Within DFT-LDA, polar orthorhombic Hf0.25Zr0.75O2 with Ce substituting for 6.25% of the cations (stress-free, one quasi-random Zr23Hf7Ce2O64 cell, single domain, axis 1 the long one and 3 along the polarization as counted from fluorite) (remark: not checked against measurements) is found to have an elastic stiffness coefficient c44 (Voigt notation) of 86 GPa, an elastic stiffness coefficient c55 (Voigt notation) of 90 GPa and an elastic stiffness coefficient c66 (Voigt notation) of 126 GPa.
Within r²SCAN, polar orthorhombic (Pca21) ZrO2 with La on 3.12% of the cation sites and Nb on 3.12% of the cation sites (stress-free, one quasi-random Zr30LaNbO64 cell, single domain, axis 1 the long one and 3 along the polarization as counted from fluorite) (remark: not checked against measurements) is found to have an elastic stiffness coefficient c44 (Voigt notation) of 83 GPa, an elastic stiffness coefficient c55 (Voigt notation) of 78 GPa and an elastic stiffness coefficient c66 (Voigt notation) of 114 GPa.
polar o-Hf0.5Zr0.5O2 with 3.12% of the cations replaced by Sr and 1.56% of the O sites left vacant as compensation ((001) film at +3% biaxial strain, one quasi-random Zr16Hf15SrO63 cell, single domain, axis 1 the long one and 3 along the polarization as counted from fluorite) was studied in GGA-PBEsol (remark: not checked against measurements), where its elastic stiffness coefficient c44 (Voigt notation) equals 72 GPa, its elastic stiffness coefficient c55 (Voigt notation) equals 38 GPa and its elastic stiffness coefficient c66 (Voigt notation) equals 77 GPa.
polar orthorhombic (Pca21) ZrO2 with Te on 12.5% of the cation sites (stress-free, one quasi-random Zr28Te4O64 cell, single domain, axis 1 the long one and 3 along the polarization as counted from fluorite) was studied in r²SCAN (remark: not checked against measurements), where its elastic stiffness coefficient c44 (Voigt notation) equals 85 GPa, its elastic stiffness coefficient c55 (Voigt notation) equals 83 GPa and its elastic stiffness coefficient c66 (Voigt notation) equals 103 GPa.
Pca2₁ ZrO2 with Sr on 3.12% and W on 3.12% of the cation sites (stress-free, one quasi-random Zr30SrWO64 cell, single domain, axis 1 the long one and 3 along the polarization as counted from fluorite) was studied in r²SCAN (remark: not checked against measurements), where its elastic stiffness coefficient c44 (Voigt notation) equals 81 GPa, its elastic stiffness coefficient c55 (Voigt notation) equals 72 GPa and its elastic stiffness coefficient c66 (Voigt notation) equals 111 GPa.
polar orthorhombic HfO2 with Si substituting for 6.25% of the cations ((111) film at -1% biaxial strain, one quasi-random Hf30Si2O64 cell, single domain, axis 1 the long one and 3 along the polarization as counted from fluorite) was studied in r2SCAN+rVV10 (remark: not checked against measurements), where its elastic stiffness coefficient c44 (Voigt notation) equals 84 GPa, its elastic stiffness coefficient c55 (Voigt notation) equals 63 GPa and its elastic stiffness coefficient c66 (Voigt notation) equals 101 GPa.
Pca2_1 Hf0.5Zr0.5O2:Y with 6.25% Y on the cation sublattice and 1.56% compensating plus 1.56% uncompensated V_O on the O sublattice (stress-free, one quasi-random Hf15Zr15Y2O62 cell, single domain, axis 1 the long one and 3 along the polarization as counted from fluorite) was studied in r2SCAN+rVV10 (remark: not checked against measurements), where its elastic stiffness coefficient c44 (Voigt notation) equals 85 GPa, its elastic stiffness coefficient c55 (Voigt notation) equals 80 GPa and its elastic stiffness coefficient c66 (Voigt notation) equals 117 GPa.
anion-doped polar o-ZrO2 with 3.12% of the anion sites occupied by N and 1.56% of the O sites vacant as charge compensation ((001) film at 0% biaxial strain, Zr32O61N2 cell, single domain, axis 1 the long one and 3 along the polarization as counted from fluorite) was studied in r2SCAN+rVV10 (remark: not checked against measurements), where its elastic stiffness coefficient c44 (Voigt notation) equals 82 GPa, its elastic stiffness coefficient c55 (Voigt notation) equals 84 GPa and its elastic stiffness coefficient c66 (Voigt notation) equals 116 GPa.
Within DFT-LDA, polar orthorhombic (Pca21) HfO2 with Sc on 6.25% of the cation sites and compensating vacancies on 1.56% of the O sites ((001) film at -2% biaxial strain, one quasi-random Hf30Sc2O63 cell, single domain, axis 1 the long one and 3 along the polarization as counted from fluorite) (remark: not checked against measurements) is found to have an elastic stiffness coefficient c44 (Voigt notation) of 91 GPa, an elastic stiffness coefficient c55 (Voigt notation) of 103 GPa and an elastic stiffness coefficient c66 (Voigt notation) of 145 GPa.
Within GGA-PBEsol, polar o-ZrO2 with 3.12% of the cations replaced by Be and 1.56% of the O sites left vacant as compensation ((111) film at +2% biaxial strain, one quasi-random Zr31BeO63 cell, single domain, axis 1 the long one and 3 along the polarization as counted from fluorite) (remark: not checked against measurements) is found to have an elastic stiffness coefficient c44 (Voigt notation) of 67 GPa, an elastic stiffness coefficient c55 (Voigt notation) of 43 GPa and an elastic stiffness coefficient c66 (Voigt notation) of 78 GPa.
Within DFT-LDA, polar o-Hf0.5Zr0.5O2 with 12.5% of the cations replaced by Gd and 3.12% of the O sites left vacant as compensation ((111) film at 0% biaxial strain, one quasi-random Hf14Zr14Gd4O62 cell, single domain, axis 1 the long one and 3 along the polarization as counted from fluorite) (remark: not checked against measurements) is found to have an elastic stiffness coefficient c44 (Voigt notation) of 70 GPa, an elastic stiffness coefficient c55 (Voigt notation) of 67 GPa and an elastic stiffness coefficient c66 (Voigt notation) of 97 GPa.
Within r2SCAN+rVV10, polar o-HfO2 with 6.25% of the cations replaced by La and 1.56% of the O sites left vacant as compensation ((111) film at +1% biaxial strain, one quasi-random Hf30La2O63 cell, single domain, axis 1 the long one and 3 along the polarization as counted from fluorite) (remark: not checked against measurements) is found to have an elastic stiffness coefficient c44 (Voigt notation) of 88 GPa, an elastic stiffness coefficient c55 (Voigt notation) of 77 GPa and an elastic stiffness coefficient c66 (Voigt notation) of 113 GPa.
Within GGA-PBEsol, polar o-Hf0.5Zr0.5O2 with 3.12% of the cations replaced by Ba and 1.56% of the O sites left vacant as compensation ((111) film at -1% biaxial strain, one quasi-random Zr16Hf15BaO63 cell, single domain, axis 1 the long one and 3 along the polarization as counted from fluorite) (remark: not checked against measurements) is found to have an elastic stiffness coefficient c44 (Voigt notation) of 85 GPa, an elastic stiffness coefficient c55 (Voigt notation) of 86 GPa and an elastic stiffness coefficient c66 (Voigt notation) of 118 GPa.
polar orthorhombic (Pca21) Hf0.25Zr0.75O2 with Gd on 12.5% of the cation sites and compensating vacancies on 3.12% of the O sites (stress-free, one quasi-random Zr21Hf7Gd4O62 cell, single domain, axis 1 the long one and 3 along the polarization as counted from fluorite) was studied in GGA-PBEsol (remark: not checked against measurements; the polar phase is strongly distorted; a more distorted form of the stress-free polar phase is lower; linear only in small strains), where its elastic stiffness coefficient c44 (Voigt notation) equals 49 GPa, its elastic stiffness coefficient c55 (Voigt notation) equals 46 GPa and its elastic stiffness coefficient c66 (Voigt notation) equals 60 GPa.
polar orthorhombic (Pca21) HfO2 with Ce on 12.5% of the cation sites ((001) film at 0% biaxial strain, one quasi-random Hf28Ce4O64 cell, single domain, axis 1 the long one and 3 along the polarization as counted from fluorite) was studied in r2SCAN+rVV10 (remark: not checked against measurements), where its elastic stiffness coefficient c44 (Voigt notation) equals 91 GPa, its elastic stiffness coefficient c55 (Voigt notation) equals 87 GPa and its elastic stiffness coefficient c66 (Voigt notation) equals 124 GPa.
orthorhombic Pca2_1 Hf0.5Zr0.5O2 doped with Si on 6.25% of the cation sites, with uncompensated vacancies on 1.56% of the O sites (stress-free, one quasi-random Hf15Zr15Si2O63 cell, single domain, axis 1 the long one and 3 along the polarization as counted from fluorite) was studied in r2SCAN+rVV10 (remark: not checked against measurements), where its elastic stiffness coefficient c44 (Voigt notation) equals 78 GPa, its elastic stiffness coefficient c55 (Voigt notation) equals 35 GPa and its elastic stiffness coefficient c66 (Voigt notation) equals 93 GPa.
polar orthorhombic (space group No. 29) ZrO2 co-substituted with Ga (6.25% of cation sites) and Sc (6.25% of cation sites) plus compensating O-site vacancies (3.12% of O sites) (stress-free, one quasi-random Zr28Ga2Sc2O62 cell, single domain, axis 1 the long one and 3 along the polarization as counted from fluorite) was studied in r2SCAN+rVV10 (remark: not checked against measurements; the polar phase is strongly distorted), where its elastic stiffness coefficient c44 (Voigt notation) equals 61 GPa, its elastic stiffness coefficient c55 (Voigt notation) equals 54 GPa and its elastic stiffness coefficient c66 (Voigt notation) equals 86 GPa.
Sr-doped polar orthorhombic HfO2 (Pca2₁) with Sr on 6.25% of cation sites, compensating vacancies on 3.12% of O sites, and the dopants filling adjacent cation planes normal to b in turn (stress-free, Hf30Sr2O62 cell, single domain, axis 1 the long one and 3 along the polarization as counted from fluorite) was studied in DFT-LDA (remark: not checked against measurements), where its elastic stiffness coefficient c44 (Voigt notation) equals 90 GPa, its elastic stiffness coefficient c55 (Voigt notation) equals 81 GPa and its elastic stiffness coefficient c66 (Voigt notation) equals 115 GPa.